Calculated properties

compound  symmetry  case  theory  density of states within about 0.4 eV of the Fermi level [states/eV per atom]  spin polarisation near the Fermi level [%]  largest spin moment on one atom [μB]
trigonal Co3Ag4Cu5  P3m1, trigonal  Cd-for-Cu substitution (Cd_{Cu}) (site 2 of 5), 20% Cd doping  LDA  0.620  -49.31  1.647